compound & space group & system & functional & remark & average DOS within approximately ±0.4 eV of the Fermi level [states/eV per atom] & DOS spin polarization near EF [%] & max. atomic spin moment ms [μ_B] \\
\hline
NbMn8Ru3 & P3m1 & neutral Mn-on-Ru antisite (next to 12 Mn, 1 Nb and 3 Ru), 36-atom cell & r2SCAN+rVV10 & doubtful & 0.977 & 4.87 & 3.611 \\